Computed values

3C-silver by DFT (PBE) → density of electronic states g(E) within roughly 0.4 eV on either side of the Fermi level 0.311 states/eV per atom, direction-averaged ω_p 8.987 eV, orientationally averaged ρλ figure of merit 8.691 10⁻¹⁶ Ω m²; vs experiment: plasma energy = 8.88 eV (Drude fit to reflectance)
LiNbO3 (lithium niobate), slab model of the (10-11) surface, about 9 Å thick, with S for the outermost O by DFT (PBE) → CBM depth below vacuum 4.50 eV
Li (lithium) (space group Fm-3m), (110) surface plane, 7.6 Å film by DFT (r2SCAN) → surface formation energy 0.53 J m⁻²
Hf2ZrTiN4 (space group P2/m) by DFT (PBE) → E_f -1.82 eV atom⁻¹
B4 magnesium oxide(11-20) surface, 8.3 Å film by DFT (LDA) → CBM depth below vacuum 2.96 eV; vs experiment: MgO (Fm-3m): electron affinity = 1 eV
WGeSi(110) surface (space group I4mm), 11.5 Å film by rev-vdW-DF2 → vacuum work function 4.62 eV
HfFe2 (space group Fd-3m) by DFT (r2SCAN) → density of electronic states g(E) within roughly 0.4 eV on either side of the Fermi level 0.462 states/eV per atom, electron spin polarization in an energy window around E_F -0.69 %, maximum local spin moment 2.462 μB
3R-WS2 (space group R3m), sheet, 3 layers by DFT (LDA) → computed direct band gap 1.734 eV; vs experiment: bulk WS2 (3R, R3m): smallest direct gap = 2.06 eV (77 K, A exciton transition energy, exciton binding not added)
Hf2Ti2NbC2N3 (space group Imm2) by DFT (r2SCAN) → density of electronic states g(E) within roughly 0.4 eV on either side of the Fermi level 0.332 states/eV per atom, alloy formation enthalpy from the Imm2 parent compounds Hf2Ti2NbN5 and Hf2Ti2NbC5 -58.70 meV/atom
TiW2B6 (space group R-3m), neutral vacancy on the W sublattice, 36-atom cell by r2SCAN+SOC → density of electronic states g(E) within roughly 0.4 eV on either side of the Fermi level 0.331 states/eV per atom
2H-WSSe, Sb replacing Se, 1 in 8 by hybrid DFT (HSE06) (remark: doubtful) → M_tot per cell 0.500 μB, maximum local spin moment 0.098 μB
MoReS4 (space group Pm), 2D slab, 1 layer by r2SCAN+rVV10 (remark: doubtful: it includes the strain energy of another functional's geometry) → E_f -0.66 eV atom⁻¹
rock-salt scandium nitride(110) surface (space group Fm-3m), 12.8 Å film by DFT (PBE) → surface formation energy 2.63 J m⁻²
InGaN2 (space group Pmn2_1) by PET-OMat-S (machine-learned potential) → atomic volume 13.8 Å3/atom
ZrHfGeSiO8 (space group Pmmm) by SevenNet-0 (machine-learned potential) (remark: doubtful: the cell and its end members may not have kept one structure) → alloy formation enthalpy from the Pmmm parent compounds ZrGe2SiO8 and ZrHf2SiO8 26.05 meV/atom
YCl (yttrium monochloride), S replacing Cl in a sheet, 25% S by DFT (LDA) (remark: doubtful: this method may have relaxed the cell to another structure than the given one) → vacuum work function 4.32 eV
AgCuAs2S2(100) surface (space group Pmn2_1), 5.8 Å film by PBE+D3 → ionization energy 5.05 eV
PtNiSi2 (space group Pmn2_1) by PET-OMat-S (machine-learned potential) → atomic volume 13.8 Å3/atom
Hg2AsI (space group R3m) by DFT (PBEsol) → density of electronic states g(E) within roughly 0.2 eV on either side of the Fermi level 0.092 states/eV per atom
CrSiTe3 (chromium silicon telluride), 2D slab by DFT (PBE) → maximum local spin moment 3.061 μB
hcp Ru (space group P63/mmc), (10-10) surface, 11.6 Å film by PW91 → vacuum work function 4.65 eV; vs experiment: work function = 4.6 eV (single crystal, (10-10) face, recommended from several methods)
TiGeSi, slab model of the (001) surface, about 9 Å thick (on the ordered crystal's own axes), with C for the outermost Ge by DFT (PBEsol) → nearest-neighbor distance averaged over all atoms 2.060 angstrom, vertical distance between the top and bottom atoms 7.480 angstrom, nearest-neighbour distance from a substitution site to the rest of the slab 1.855 angstrom
orthorhombic tridymite (silica) (space group C222_1), (110) surface plane, 4.4 Å film by DFT (PBEsol) → ionization energy 8.37 eV; vs experiment: SiO2 (amorphous): ionisation energy = 9.4 eV
GeSc2SeTe3, neutral vacancy on the Ge sublattice in a sheet, 28-atom cell, from the pure elements by DFT (LDA) (remark: doubtful: it includes the strain energy of another functional's geometry) → ΔE_f 1.84 eV